Calculated properties

* 4H-SiC, Mg at the Si position neighboring S at the C position (Mg(Si)–S(C)), 4H polytype, charge +1, spin 1/2, on the quasi-cubic site of C and the quasi-cubic site of Si, about C1 symmetry, nucleus: C with 3 Si at 1.81 to 1.84 Å and 1 Mg at 2.03 Å, 3.54 Å from the atom with the most spin: r²SCAN on HSE06 geometries (remark: in a test radical the isotropic part was over 25% off the all-electron value) ¹³C Fermi contact term a 19.1 MHz, ¹³C anisotropic hyperfine parameter b (A∥ = a + 2b) 14.8 MHz
* C in Fd-3m, #227, Be on a lattice site neighboring N on a lattice site (Be(C)–N(C)), charge +1, spin 1, about C3v symmetry, nucleus: C with 4 C at 1.49 to 1.55 Å, 1.49 Å from the atom with the most spin, mean of 3 alike: hybrid DFT (HSE06) ¹³C Fermi contact term a -5.25 MHz, ¹³C anisotropic hyperfine parameter b (A∥ = a + 2b) 1.08 MHz, atomic spin population (Voronoi partitioning) 0.006 electrons, site-projected net spin of s character (PAW sphere) -0.001 electrons, p-projected spin magnetization within the atom's PAW sphere 0.002 electrons